compound & case & functional & Ba–C interatomic distance (central atom to ligand) [angstrom] & C–Ba–C interatomic angle [°] \\
\hline
gaseous BaMe2 & name: dimethylbarium & ωB97X-D3(BJ) & 2.632 & 112 \\